Calculated properties

Al at the Cu/TaN coincidence phase boundary, (111) plane of Cu against the N-terminated (0001) plane of WC-type TaN, substitutional solute on the Cu sublattice at 0.8 Å from the interfacial plane, 0.66 nm² per solute, 4:3 supercell matching, rotation 30°, in-plane strain in TaN of -0.6% and -0.6% by r2SCAN meta-GGA (remark: not checked against measurements; an idealized interface, with no sites tried inside the TaN) → dopant or impurity segregation energy, bulk Cu substitutional site as zero (negative if trapped) -0.68 eV
Cl ligand transfer (C5H5)TiCl3(a) + AlCl2(a) → (C5H5)TiCl2(a) + AlCl3(a) on the γ-TiAl(110) facet terminated by aluminum by RPBE//rev-vdW-DF2 (remark: may include the slab's own magnetism; the program warned about an electronic state; the saddle is only one stage's, and another may be higher; a lower minimum lies just before the saddle; DFT didn't follow the whole path) → barrier height from the separately adsorbed reactants 0.33 eV
Mg_Al–Hf_Al defect pair at the (10-10) 180° domain wall in wurtzite AlN, IDB* zigzag inversion boundary, net charge 0 on the defect, crystal coordinates (0.333, 0.667, 0) and (-0.333, 0.333, -0.5) in the non-polar parent cell, defect density on the wall 1 per 93 Å², wall moving as a whole flat front by LDA on r²SCAN+rVV10 geometries (remark: not checked against measurements) → overall barrier to wall passage through the defect, lower-barrier direction 3.027 eV, highest overall energy barrier for domain-wall motion past the defect in the harder direction 3.121 eV, intrinsic domain-wall motion barrier (no defect) for the same wall area 2.976 eV
amorphous-phase InGaZnO4, O atom (neighbours Ga at 1.85 Å (which has 4 O), Zn at 1.94 Å (4 O), Ga at 1.95 Å (5 O)), sample 8, generated by quenching, no defect introduced, smeared by 1 eV, energy axis anchored to the peak position measured for ZnO by r²SCAN with a full core hole (remark: not checked against measurements; a learned potential made the glass) → height of the only peak in the O K-edge absorption cross-section 1.23 Mb
splitting of chemisorbed SiI2OH into adsorbed SiIOH and an iodine adatom on Si-terminated Mo3Si(110) by rev-vdW-DF2 (remark: not checked against measurements) → reaction energy relative to isolated adsorbed species, without coadsorbate interactions 0.10 eV
gaseous Cu(NEtMe), name: (ethylmethylamido)copper by CCSD(T)//ωB97X-D3(BJ) (remark: not checked against measurements) → IP_vert 6.99 eV, adiabatic IE 6.72 eV, vertical EA 0.76 eV, EA_adiab 0.82 eV, anion vertical detachment energy 0.94 eV
amorphous Al2O3 between Mo(110) electrodes with 6.2 more O per nm², O atom (bonded to 3 Al at 1.77 to 2.07 Å; 1.7 Å from the defect's centre; 3.1 Å into the amorphous Al2O3 from the electrode's outer plane) at an O vacancy (3.9 Å into the amorphous Al2O3 from the electrode's outer plane) in a stack by r²SCAN ΔSCF (remark: atoms' shifts narrowly missed their lab check; one small model of the interface; the stack has a lower, rebuilt form; includes a wider rearrangement of the stack; the oxide's binding energies are probably too high) → O 1s CEBE (zero at EF, scale calibrated to one measured line) 531.86 eV
the gas-phase dissociative ionization e⁻ + InMe2(NSi2H6) → InMe2 + NSi2H6⁺ (rearranged) + 2 e⁻ by ωB97M-V//ωB97X-D3(BJ) (remark: not checked against measurements) → 0 K thermochemical limit for the reaction 9.44 eV
amorphous fluorinated silicon oxide (SiOF) with 7 at.% fluorine (simulation cell Si36F8O68), one H2 molecule, transition state at a single cell's bottleneck: centre to nearest atom of the empty glass 2.19 Å, ring composition 11 Si and 11 O, shortest guest–glass separation H···O 2.29 Å by r²SCAN+rVV10 (remark: the glass is a bond-switching model) → net charge of the molecule from Bader analysis 0.01 e, molecular bond length d 0.741 angstrom, maximum atomic displacement of the glass 0.37 angstrom, glass-network distortion energy ΔE_dist 0.10 eV
amorphous In-Ga-Zn oxide (In:Ga:Zn = 3:1:1), O atom (neighbours Ga at 1.87 Å (which has 4 O), Ga at 1.91 Å (4 O), In at 2.22 Å (6 O), In at 2.46 Å (6 O); 2.22 Å from the defect) at an O vacancy (charge +2; the missing O was bonded to 1 In and 2 Ga; nearest metals Ga at 2.0 Å, In at 2.1 Å, Ga at 2.3 Å, Zn at 2.7 Å and In at 3.4 Å) by r2SCAN meta-GGA (remark: such values missed their lab check; a learned potential made the glass) → C_Q (e²qQ/h) of ¹⁷O 2.59 MHz, asymmetry parameter η of the electric field gradient tensor 0.56
gas-phase bond fission of CrO2I2 yielding CrO2I + I by PBE0-D3(BJ)//ωB97X-D3(BJ) (remark: not checked against measurements; the double hybrid and the other functionals disagree) → 0 K bond dissociation energy 1.80 eV
gas-phase dissociation SnMe2F → SnMe2 + F by B2GP-PLYP-D3(BJ)//ωB97X-D3(BJ) (remark: not checked against measurements) → 0 K bond dissociation energy 3.97 eV
Nb(N(CH3)2)4 adsorbed on the Si-terminated NbSi2(10-12) surface by rev-vdW-DF2 → net adsorbate charge (Bader partitioning of the electron density) -0.53 e, adsorption-induced work function change at a coverage of one adsorbate per 2.05 nm² -1.33 eV, harmonic ν_max of the adsorbate 3055 cm-1
gaseous Ni(CO), name: carbonylnickel by ωB97M-V//ωB97X-D3(BJ) (remark: not checked against measurements) → vertical EA 0.34 eV, anion vertical detachment energy 0.39 eV
near-interface oxygen vacancy in a-SiO2/a-InGaZnO4, 1.2 Å into the amorphous InGaZnO4 from interface 2, total charge +2, reaction: H in the O vacancy + H on a nearby anion → the vacancy + H2 by HSE06 hybrid DFT (remark: one path at one site in one model; the bonds that change differ from those named; an end point may not be fully relaxed; may include a change elsewhere in the stack; more than one step, with one saddle converged; the reactants have a lower arrangement; not checked against measurements) → forward activation energy 0.88 eV
amorphous TiO2 with 4.1 OH per nm², carrying the product of O-H* + MoCl5 → O-MoCl4* + HCl, H2 adsorbed, cell footprint 1.46 nm² by r²SCAN+rVV10 (remark: one patch of a glass that a learned potential made) → adsorption-induced change in cell dipole moment, positive with the positive end outward 0.04 e Å, zero-point energy correction to the adsorption energy 0.07 eV, ΔS_ads^harm at 250 °C, 1 bar -80 J/(mol K)
amorphous mixed oxide of indium, gallium and zinc in the atomic proportions 5:1:6, O atom (bonded to 4 In and 1 Zn; 2.97 Å from the defect) at an O vacancy holding one H (charge +1; as H on metal; the missing O was bonded to 4 In; nearest metals In at 1.9 Å, In at 2.3 Å, In at 2.3 Å, In at 2.4 Å and In at 3.8 Å) by HSE06 on r²SCAN geometries (remark: such values missed their lab check; a learned potential made the glass) → C_Q (e²qQ/h) of ¹⁷O 1.18 MHz
gas-phase dissociative electron attachment e⁻ + EtSH → CH3CH2S⁻ + H, parent molecule: ethanethiol by r²SCAN-D4//ωB97X-D3(BJ) (remark: not checked against measurements) → 0 K thermochemical limit for the reaction 1.76 eV
transition state of the gas-phase reaction HfCp2Cl2 + cyclo[NHSiH2NHSiH2] → Hf(NHSiH2NHSiH2(cyclo[CHCHCHCHCH]))CpCl2, singlet path; second reactant: a molecular model of a silazane ring of two Si; surface modeled: silicon nitride by ωB97X-D3(BJ) → r(Si–C) for the bond being formed 2.06 angstrom, MBO(Si···C) for the bond being formed 0.70
hexagonal lanthanum oxide (space group P-3m1, no. 164), missing oxygen atom, O site with La coordination number 4 and average bond distance 2.39 Å, supercell moment 1 μB for charge -1, 2 μB for charge -2, metastable atomic arrangement for charge -1 by DD-r²SCAN (remark: one charge is never the lowest (negative U); the spin is unsure; the host also self-traps holes; such values missed their lab check) → vertical emission energy for radiative capture of a hole by the defect in charge state -2 4.44 eV, vertical optical transition energy for hole ionization at q = -1 6.03 eV
the reaction Ir(MeCp)(cod)(g) + 9/2 CH3CH(CH3)OH(g) → Ir(s) + 9/2 CH3C(CH3)O(g) + 7 C2H4(g), cod: 1,5-cyclooctadiene by ωB97M(2) with measured sublimation enthalpies (remark: the same calculation in ωB97M-V missed its lab check) → ΔH(298 K) of reaction 5.63 eV
the reaction SiHI* → SiH* + I* on Si-terminated TiSi(210) (axes b < c < a) by harmonic transition-state theory on r²SCAN+rVV10//rev-vdW-DF2 (remark: the same calculation in rev-vdW-DF2 missed its lab check on barriers; the saddle has no imaginary mode on a rigid slab) → lg(k_fwd/s⁻¹) at 200 °C 9.8, lg(k_fwd/s⁻¹) at 300 °C 10.3, lg(k_fwd/s⁻¹) at 400 °C 10.6, common logarithm of the rate constant of the back reaction in s⁻¹ per site, at 300 °C and unit coverages 11.3
cubic NiAl (nickel monoaluminide) (space group Pm-3m, no. 221), [211] tensile deformation with full transverse and shear relaxation by r2SCAN meta-GGA → ε_trans along [01-1] at ε_axial = +21.9% -12.0 %, ε_trans along [01-1] at ε_axial = +22.5% -12.4 %, ε_trans along [01-1] at ε_axial = +23.8% -13.5 %, ε_trans along [01-1] at ε_axial = +25% -14.8 %
amorphous SiO2 bearing 4.1 OH groups per square nanometer, Cl atom (in Cl4Si2; bonded to Si; one of 4 alike) of the adsorbed product of the step O-H* + O-Si(SiCl3)Cl2* → (O)2Si(SiCl3)Cl* + HCl (earlier: Si2Cl6 binds at O-H and loses Cl as HCl; SiCl3 = trichlorosilyl), surface concentration Γ = 0.69 nm⁻² by r²SCAN ΔSCF on r²SCAN+rVV10 geometries (remark: its lab check passed, but had no case like this; one small patch, and a learned potential made the glass; the surface is metastable, as it has a lower form; the product may have lower forms) → Cl 2p3/2 core ionization energy (relative to the vacuum level of the surface with no adsorbate, calibrated using one experimental peak) 205.74 eV
NEtMe2 adsorbed on bare Cu(111), non-dissociative adsorption, θ = 1.14 nm⁻² by rev-vdW-DF2 (remark: the same calculation in r2SCAN+rVV10 missed its lab check) → adsorption energy E_ads (negative = exothermic) -0.80 eV
wurtzite AlN (space group P63mc), interstitial Al, charge 0, spin 1/2, about Cs symmetry, nucleus: N with 5 Al at 1.85 to 2.11 Å, 3.26 Å from the atom with the most spin by HSE06 hybrid DFT → principal component of A(¹⁴N) with the smallest absolute value 26.8 MHz, nitrogen-14 hyperfine interaction tensor eigenvalue with the middle absolute value 26.9 MHz, principal ¹⁴N hyperfine coupling constant of largest magnitude 35.2 MHz, core-polarization contribution to the ¹⁴N isotropic hyperfine coupling constant -2.06 MHz
a-GaZnO (Ga:Zn = 5:1), O atom (bonded to 2 Ga and 1 Zn; 2.80 Å from the defect) at interstitial H (charge +1; as a hydroxyl; nearest metals Ga at 2.5 Å, Ga at 2.5 Å, Zn at 2.6 Å, Zn at 2.9 Å and Ga at 3.1 Å) by HSE06 on r²SCAN geometries (remark: such values missed their lab check; a learned potential made the glass) → C_Q (e²qQ/h) of ¹⁷O 5.53 MHz
amorphous In-Ga-Zn oxide (In:Ga:Zn = 4:2:3), nearest metal to an H on metal at an O vacancy holding one H (charge +1) by r2SCAN meta-GGA (remark: such values missed their lab check; a learned potential made the glass; some sites include a lasting rearrangement of the glass) → arithmetic mean of the unsigned ⁶⁷Zn quadrupole couplings C_Q (eQV_zz/h) at 4 such zinc sites 21.3 MHz, smallest absolute ⁶⁷Zn quadrupole coupling constant C_Q among 4 sites occupied by Zn 16.7 MHz, ⁶⁷Zn C_Q magnitude (max of 4 Zn sites) 26.8 MHz, 1σ width of the distribution of zinc-67 quadrupolar coupling (C_Q) magnitudes over 4 Zn sites 4.9 MHz, mean absolute ⁷¹Ga quadrupolar coupling constant C_Q over 7 sites where that atom is Ga 20.7 MHz, smallest magnitude of the ⁷¹Ga quadrupole coupling constant C_Q over 7 sites where the metal is Ga 11.3 MHz
amorphous In-Ga-Zn oxide (In:Ga:Zn = 5:1:3), O atom (bonded to 2 In and 2 Zn; 3.54 Å from the defect) at interstitial H (charge -1; as H on metal; nearest metals In at 1.8 Å, Zn at 1.9 Å, In at 2.3 Å, Ga at 2.5 Å and Zn at 3.4 Å) by r2SCAN meta-GGA (remark: not checked against measurements; a learned potential made the glass; usually not the lowest form at this charge; without the cell's charged background, about 0.2 eV higher per unit of positive charge; with the core hole its sign may differ) → initial-state O 1s core-level binding energy shift relative to the O average in the defect-free film -0.13 eV, initial-state oxygen 1s core-electron binding energy minus that of the same atom without the defect 0.05 eV
clean (100) surface of TiN, surface Ti atom (bonded to H and 5 N; 0.1 Å above the adsorbate-free surface's top heavy atom) beside reacted EtCOOH (split into C3H5O2 (on Ti) and H (on Ti)), surface concentration Γ = 0.86 nm⁻² by PBEsol ΔSCF on r²SCAN+rVV10 geometries (remark: its lab check passed, but had no case like this; other products may be lower) → Ti 2p3/2 core-level shift with respect to the substrate line 0.14 eV
gaseous SiH(OH)2, name: hydridodihydroxosilicon by PBE0-D3(BJ)//ωB97X-D3(BJ) (remark: not checked against measurements) → IP_vert 8.22 eV, adiabatic IE 6.94 eV, vertical EA 0.34 eV, EA_adiab 1.00 eV, anion vertical detachment energy 1.73 eV
W (space group Im-3m), free-standing 0.67 nm thick (110) film, 3 atomic layers, with 7 O atoms/nm² adsorbed in an ordered layer on the top face, 300 K, current along [1-1-1] by r2SCAN meta-GGA (remark: not checked against measurements) → Sharvin conductance per unit width with EF shifted by -0.2 eV 7.90 G₀/nm, Sharvin conductance per unit width with EF shifted by -0.1 eV 7.62 G₀/nm, Sharvin conductance per unit width with EF shifted by +0.1 eV 8.21 G₀/nm, Sharvin conductance per unit width with EF shifted by +0.2 eV 8.66 G₀/nm